{"compound": "Ag3 La4 Pd1", "space_group": "Pmm2", "system": "(001) biaxial strain, ε = -1.5%", "method": "HSE", "V/N [Å³/atom]": 28.1}
{"compound": "As1 B3 N2", "space_group": "P3m1", "method": "GGA-PBEsol", "V/N [Å³/atom]": 8.1}